{"compound": "tetragonal Zr5Ag(101) surface", "space_group": "P4/mmm", "system": "6.1 Å film", "method": "v2-sregTM", "E_vac − EF [eV]": 3.6}
{"compound": "trigonal WMoC(10-10) surface", "space_group": "P-3m1", "system": "10.5 Å film", "method": "GGA-PBEsol", "E_vac − EF [eV]": 3.9}
{"compound": "monoclinic Hf4NiGe4(110) surface", "space_group": "C2/m", "system": "13.8 Å film", "method": "HSE", "E_vac − EF [eV]": 4.5}
{"compound": "tetragonal Fe2Al(100) surface", "space_group": "I4/mmm", "system": "4.3 Å film", "method": "GGA-PBEsol", "E_vac − EF [eV]": 3.9}
{"compound": "3R-copper gallium oxide(10-10) surface", "system": "5.1 Å film", "method": "vdW-DF2", "remark": "doubtful", "E_vac − EF [eV]": 5.6}
{"compound": "tetragonal SrIrBN(100) surface", "space_group": "P4/nmm", "system": "13.1 Å film", "method": "r2SCAN+SOC", "E_vac − EF [eV]": 3.5}
{"compound": "MgZr2Au3", "system": "(101) film, about 12 Å thick ({301} on the underlying tetragonal axes), with Cu for the outermost Au", "method": "optPBE-vdW", "E_vac − EF [eV]": 4.1}
{"compound": "Pd5BiSe2", "system": "Sb substituting for Bi (SbBi) in a sheet, 1 in 4", "method": "r2SCAN+SOC", "E_vac − EF [eV]": 4.9}